C14H12BrNO2 (Pc); r²SCAN+rVV10; field gradient Vzz (N) -7.49 ×10²¹ V/m²; field gradient's asymmetry (N) 0.10; quadrupole coupling size (N) 3.70 MHz; highest NQR line (N) 2.87 MHz; field gradient Vzz (Br) 72.9 ×10²¹ V/m²; field gradient's asymmetry (Br) 0.08
BeIBr (Ima2); r²SCAN+rVV10; field gradient Vzz (Be) 0.03 ×10²¹ V/m²; field gradient's asymmetry (Be) 0.78; quadrupole coupling size (Be) 0.039 MHz; highest NQR line (Be) 0.021 MHz; field gradient Vzz (I) -33.8 ×10²¹ V/m²; field gradient's asymmetry (I) 0.27
BiAc₂H₃ (C2/m); DFT (r2SCAN); field gradient Vzz (Bi) 12.0 ×10²¹ V/m²; field gradient's asymmetry (Bi) 0.24; quadrupole coupling size (Bi) 122 MHz; highest NQR line (Bi) 20.2 MHz
Co₂ScB₂C (I4/mmm); DFT (r2SCAN); field gradient Vzz (Sc) 3.27 ×10²¹ V/m²; field gradient's asymmetry (Sc) 0.00; quadrupole coupling size (Sc) 17.4 MHz; highest NQR line (Sc) 3.73 MHz; field gradient Vzz (Co) 3.11 ×10²¹ V/m²; field gradient's asymmetry (Co) 0.00
C7H5N3O (P21/c); r²SCAN+rVV10; field gradient Vzz (O) 19.7 ×10²¹ V/m²; field gradient's asymmetry (O) 0.21; quadrupole coupling size (O) 12.2 MHz; highest NQR line (O) 3.63 MHz
Al₉Pd₃La₂ (C2/c); DFT (r2SCAN); field gradient Vzz (La) 0.85 ×10²¹ V/m²; field gradient's asymmetry (La) 0.83; quadrupole coupling size (La) 4.22 MHz; highest NQR line (La) 0.838 MHz
Sc3P2Te (P-3m1); DFT (r2SCAN); field gradient Vzz (P) 0.34 ×10²¹ V/m²; field gradient's asymmetry (P) 0.00; field gradient Vzz (Te) 6.29 ×10²¹ V/m²; field gradient's asymmetry (Te) 0.00
La6AlTe5 (C2/m); r²SCAN+rVV10; field gradient Vzz (Al) 0.14 ×10²¹ V/m²; field gradient's asymmetry (Al) 0.58; quadrupole coupling size (Al) 0.502 MHz; highest NQR line (Al) 0.142 MHz